{"compound": "SiCl4 on Ni-terminated δ-Ni2Si(100) (b < a < c setting) with 3.8 SiCl nm⁻² preadsorbed", "system": "1.05 nm² cell", "method": "rev-vdW-DF2", "remark": "this method missed its lab check on clean surfaces", "adsorption energy ΔE_ads (exothermic negative) [eV]": -1.00, "E_ads − E_ads(clean surface), positive if weaker [eV]": -0.05}
{"compound": "SiH3OCH3/ZrSi2(021) (c < a < b setting, Si-terminated)", "method": "optB88-vdW//rev-vdW-DF2", "remark": "the same calculation in rev-vdW-DF2 missed its lab check", "adsorption energy ΔE_ads (exothermic negative) [eV]": -0.79, "formation energy referenced to gas-phase CH4, H2O, SiH4 and H2 [eV]": -0.38}
{"compound": "NiCp(NO) adsorbed on Si-terminated NiSi2(111) precovered with 2.6 N(CH3)2 per nm²", "system": "1.15 nm² cell", "method": "optB88-vdW//rev-vdW-DF2", "remark": "the same calculation in rev-vdW-DF2 missed its lab check on clean surfaces", "adsorption energy ΔE_ads (exothermic negative) [eV]": -1.48, "E_ads − E_ads(clean surface), positive if weaker [eV]": 0.23}
{"compound": "NH3 on Ru(10-15) + 2.4 Me-amd/nm² precoverage", "system": "1.69 nm² cell, Me-amd: N,N'-dimethylacetamidinate", "method": "RPBE//rev-vdW-DF2", "remark": "the same calculation in rev-vdW-DF2 missed its lab check on clean surfaces", "adsorption energy ΔE_ads (exothermic negative) [eV]": -0.17}
{"compound": "Ru(EtCp)2 adsorbed on bare anatase TiO2(101)", "system": "coverage 0.52 per nm², intact", "method": "RPBE-D3//r²SCAN+rVV10", "remark": "not checked against measurements; the gap nearly closes, so it's sensitive to the cell and method", "adsorbate binding energy E_b (more negative = stronger binding) [eV]": -1.03}
{"compound": "AlH3(N(CH3)3) adsorbate on Rh(111) predosed with 9.9 F per square nanometre", "system": "1.01 nm² cell", "method": "RPBE//rev-vdW-DF2", "remark": "the same calculation in rev-vdW-DF2 missed its lab check on clean surfaces; an adsorbed state may be short-lived; it may split as it lands", "adsorption energy ΔE_ads (exothermic negative) [eV]": -1.90, "E_ads − E_ads(clean surface), positive if weaker [eV]": 0.94}
{"compound": "MoO2Cl2 adsorbed on bare monoclinic ZrO2(001)", "system": "coverage 0.93 per nm², intact", "method": "rev-vdW-DF2//r²SCAN+rVV10", "remark": "not checked against measurements; partly dissociated, with a bond stretched by over 18%; the surface is metastable, as it has a lower form; at best metastable, as a reacted form is lower in r2SCAN+rVV10; a bond of the surface opens", "adsorbate binding energy E_b (more negative = stronger binding) [eV]": -2.89}
{"compound": "BCl3 at the mono-H-terminated Ge(111) surface, one H per topmost Ge", "system": "coverage 0.80 per nm², intact", "method": "RPBE-D3//r²SCAN+rVV10", "remark": "not checked against measurements", "adsorbate binding energy E_b (more negative = stronger binding) [eV]": -0.25}
{"compound": "CH4 adsorbed on bare ZrN(100)", "system": "coverage 0.73 per nm², intact", "method": "r²SCAN+rVV10", "remark": "this method missed its lab check; the program warned about an electronic state", "adsorbate binding energy E_b (more negative = stronger binding) [eV]": -0.29}
{"compound": "iPrOH adsorbed on fluorinated rutile SnO2(110), with 4.7 terminal F and 4.7 bridging F per nm²", "system": "coverage 0.78 per nm², intact", "method": "ωB97M-V//r²SCAN+rVV10", "remark": "not checked against measurements; depends on the slab's thickness", "adsorbate binding energy E_b (more negative = stronger binding) [eV]": -1.02}
{"compound": "SiH3Cl adsorbed on Si-terminated tetragonal WSi2(112) precovered with 14.5 Si per nm²", "system": "1.24 nm² cell", "method": "rev-vdW-DF2", "remark": "this method missed its lab check on clean surfaces; the surface itself rearranges; the layer rearranges into a lower form than its reference; an adsorbed state may be short-lived; the search may have missed a lower arrangement of the layer", "adsorption energy ΔE_ads (exothermic negative) [eV]": -0.57, "E_ads − E_ads(clean surface), positive if weaker [eV]": -0.23}
{"compound": "Ir(EtCp)(cod) adsorbed on Ir(211) precovered with 7.7 NH per nm²", "system": "1.82 nm² cell, cod: 1,5-cyclooctadiene", "method": "optB88-vdW//rev-vdW-DF2", "remark": "the same calculation in rev-vdW-DF2 missed its lab check on clean surfaces; an adsorbed state may be short-lived", "adsorption energy ΔE_ads (exothermic negative) [eV]": -1.33}
{"compound": "adsorbed HCOOH on Mo(110) with preadsorbed N(CH3)2 at 2.7 per nm²", "system": "1.12 nm² cell", "method": "RPBE//rev-vdW-DF2", "remark": "the same calculation in rev-vdW-DF2 missed its lab check on clean surfaces", "adsorption energy ΔE_ads (exothermic negative) [eV]": -0.43, "E_ads − E_ads(clean surface), positive if weaker [eV]": 0.24}
{"compound": "atomic N adsorbed on bare Ni(100)", "system": "coverage 1.04 per nm²", "method": "r²SCAN+rVV10", "remark": "this method missed its lab check", "adsorbate binding energy E_b (more negative = stronger binding) [eV]": -5.99, "adsorption energy with respect to 1/2 N2(g) [eV]": -1.19}
{"compound": "CH3F adsorbed on Al/Ru-terminated RuAl(110)", "method": "rev-vdW-DF2", "remark": "this method missed its lab check", "adsorption energy ΔE_ads (exothermic negative) [eV]": -0.27, "formation energy referenced to gas-phase CH4, HF and H2 [eV]": 0.84}
{"compound": "NiCp(NO) adsorbed on Ni/Si-terminated NiSi(111) precovered with 1.9 (Cp) per nm²", "system": "1.54 nm² cell", "method": "RPBE//rev-vdW-DF2", "remark": "the same calculation in rev-vdW-DF2 missed its lab check on clean surfaces", "adsorption energy ΔE_ads (exothermic negative) [eV]": -1.01}